Within transition-state theory on rev-vdW-DF2//r2SCAN+rVV10, the etch step (*Ge)GeHF2 + HF(g) → *GeH + GeHF3(g) (HF breaking the last Ge-Ge back bond) on Ge(111), with one H on each top Ge atom (1.25 nm² cell) (remark: r2SCAN+rVV10 missed its lab check on barriers) is found to have a log10 of the reaction rate per free site in s⁻¹ from the gas phase at 1 Torr and 25 °C of -19.1, a log10 of the reaction rate per free site in s⁻¹ from the gas phase at 1 Torr and 250 °C of -9.6, a log10 of the reaction rate per free site in s⁻¹ from the gas phase at 1 Torr and 600 °C of -4.3, a log10 of the rate constant in s⁻¹ for passage from the adsorbed state through the TS at 25 °C of -14.9, a log10 of the rate constant in s⁻¹ for passage from the adsorbed state through the TS at 250 °C of -3.3 and a log10 of the rate constant in s⁻¹ for passage from the adsorbed state through the TS at 600 °C of 2.9.
Within transition-state theory on r2SCAN+rVV10, the etch step (*NH)(*O)2SiF + H2O(g) → (*O)2SiF(OH)···*NH2 (H2O adding across the Si-N back bond; NH in place of one of the site's O neighbours) on α-cristobalite SiO2(101) with 4.9 single Si-OH groups per nm² (1.63 nm² cell) (remark: this method missed its lab check on barriers) is found to have a log10 of the reaction rate per free site (s⁻¹) from the gas at 1 Torr and 25 °C of -12.0, a log10 of the reaction rate per free site (s⁻¹) from the gas at 1 Torr and 250 °C of -6.2, a log10 of the reaction rate per free site (s⁻¹) from the gas at 1 Torr and 600 °C of -2.9, a lg(k/s⁻¹) at 25 °C, reactant already adsorbed of -12.0, a lg(k/s⁻¹) at 250 °C, reactant already adsorbed of -1.8 and a lg(k/s⁻¹) at 600 °C, reactant already adsorbed of 3.6.
The etch step (*Si)3Si(CH3) + HF(g) → (*Si)2SiF(CH3) + *SiH (HF breaking the Si-Si back bond) on hydrogen-terminated silicon (111) with one Si-H bond per top-layer atom (1.15 nm² cell) was studied in transition-state theory on HSE06-D3(BJ)//r2SCAN+rVV10 with a ωB97M-V cluster correction (remark: r2SCAN+rVV10 missed its lab check on barriers; a lower path may exist), where its log10 of the reaction rate per free site in s⁻¹ from the gas phase at 1 Torr and 25 °C equals -30.6, its log10 of the reaction rate per free site in s⁻¹ from the gas phase at 1 Torr and 250 °C equals -16.2, its log10 of the reaction rate per free site in s⁻¹ from the gas phase at 1 Torr and 600 °C equals -8.4 and its log10 of the rate constant in s⁻¹ for passage from the adsorbed state through the TS at 25 °C equals -23.9.